Calculated properties

Fe2CoPt5Ni2 in #99 by DFT-PBE → electronic DOS in a window of about ±0.2 eV centered on the Fermi energy 1.082 states/eV per atom, electron spin polarization in an energy window around E_F -49.07 %, maximum local spin moment 2.964 μB
ScY in P-6m2 by DFT (LDA) → electronic DOS in a window of about ±0.2 eV centered on the Fermi energy 1.903 states/eV per atom, mean Fermi speed 2.585 10⁵ m/s
Ti3AlN4 in R-3m by DFT-r2SCAN → electronic DOS in a window of about ±0.2 eV centered on the Fermi energy 0.369 states/eV per atom, VRH shear modulus G 199.4 GPa, Young's modulus E in the Hill approximation 485.6 GPa, elastic tensor component C11 548.8 GPa, elastic tensor component C12 148.7 GPa, elastic tensor component C13 154.6 GPa
Ti2SiGe in P-6m2 by rSCAN (remark: doubtful) → electronic DOS in a window of about ±0.2 eV centered on the Fermi energy 0.338 states/eV per atom
HgGeSb2 in #160, -0.8% uniaxial deformation along [0001] by r2SCAN+SOC → electronic DOS in a window of about ±0.2 eV centered on the Fermi energy 0.261 states/eV per atom
Pd5PtGe3 in #38, -1.5% equibiaxial strain in (001) by DFT-PBEsol → electronic DOS in a window of about ±0.2 eV centered on the Fermi energy 0.231 states/eV per atom, strain energy per atom 3.600 meV atom⁻¹, mean biaxial stress (tension positive) -2.445 GPa
In2BSb3 in #44, -1.2% uniaxial deformation along [001] by DFT-PBEsol → electronic DOS in a window of about ±0.2 eV centered on the Fermi energy 0.083 states/eV per atom, strain energy per atom 0.751 meV atom⁻¹, applied uniaxial stress (σ > 0 for tension) -0.699 GPa
Pt in #225 by DFT-PBEsol → electronic DOS in a window of about ±0.2 eV centered on the Fermi energy 1.791 states/eV per atom, mean Fermi speed 4.251 10⁵ m/s, VRH shear modulus G 66.13 GPa, Young's modulus E in the Hill approximation 184.1 GPa, elastic tensor component C11 350.7 GPa, elastic tensor component C12 250.9 GPa [measured: shear modulus 61 GPa (fcc), Young's modulus 172 GPa (fcc), C11 346.7 GPa (fcc, 298 K), C12 250.7 GPa (single crystal, 300 K)]